Simulation summary

hafnium molybdenum antimonide HfMoSb (#139), neutral Mo on the Hf site, 30-atom cell, chemical potentials of the pure elements
functional: DFT (PBEsol)
formation energy: 2.00 eV